Simulation summary

## Y2MnCo2Si5 in C2/c
r2SCAN meta-GGA results
formation enthalpy: -0.68 eV per atom

## Ta2RuAu in Pmm2
r2SCAN meta-GGA results
formation enthalpy: -0.20 eV per atom

## cobalt palladium telluride CoPd$_2$Te$_2$ in Ibam, #72
r2SCAN meta-GGA results
formation enthalpy: -0.23 eV per atom

## copper scandium titanium sulfide Cu$_2$ScTiS$_4$ in P3m1, #156
r2SCAN meta-GGA results
formation enthalpy: -1.27 eV per atom

## B1 Ca1 Co1 H1 in P4/nmm, #129
r2SCAN meta-GGA results
formation enthalpy: -0.44 eV per atom

## lithium tin arsenide LiSnAs in R$\bar{3}$m, #166
r²SCAN+rVV10 results
formation enthalpy: -0.43 eV per atom

## Bi4 O6 S4 in C2, #5
r²SCAN+rVV10 results
formation enthalpy: -1.12 eV per atom

## Ti-Ir-Cu compound TiIrCu$_2$ in P4/nmm, #129
r2SCAN meta-GGA results
formation enthalpy: -0.40 eV per atom

## Mn-Co-Al compound MnCoAl$_2$ in Cmcm, #63
r2SCAN meta-GGA results
formation enthalpy: -0.30 eV per atom

## Sc-Ti-Mn compound ScTi$_2$Mn in P4/nmm, #129
r2SCAN meta-GGA results
formation enthalpy: -0.06 eV per atom

## Al2 S5 Te1 in P$\bar{1}$, #2
r²SCAN+rVV10 results
formation enthalpy: -0.72 eV per atom

## Po2 Sb2 Se1 in Pnma, #62
r²SCAN+D4 results
formation enthalpy: -0.08 eV per atom

## CaAg2WS4 in Pca21
r2SCAN meta-GGA results
formation enthalpy: -0.96 eV per atom

## bismuth nickel oxide Bi$_2$Ni$_2$O$_5$ in P2, #3
r²SCAN+U+rVV10 results
formation enthalpy: -1.25 eV per atom

## Bi1 Fe1 Mn1 O12 Sb2 Sr3 in Cc, #9
r2SCAN meta-GGA results
formation enthalpy: -2.17 eV per atom

## copper cobalt indium oxide CuCoInO$_4$ in P$\bar{1}$, #2
r²SCAN+U results
formation enthalpy: -1.32 eV per atom